Simulation summary

With transition-state theory on rev-vdW-DF2//r2SCAN+rVV10 (no better than guessing on published processes), we obtain for the initial uptake of tetrakis(dimethylamido)hafnium with no inhibitor on θ-TaN(0001), with a full layer of NH in the places of the next N versus amorphous HfO2 with 6.7 OH per nm² (precursor at 10 Pa) (remark: this method missed its lab check on sticking probabilities; first steps on ideal surfaces, not a film's selectivity; one patch of a glass that a learned potential made; this approach missed its lab check on selectivity) a log10 of the adsorption rate ratio NH-covered TaN/HfO2 at 150 °C of -12.8, a log10 of the adsorption rate ratio NH-covered TaN/HfO2 at 250 °C of -12.4 and a log10 of the adsorption rate ratio NH-covered TaN/HfO2 at 350 °C of -12.0.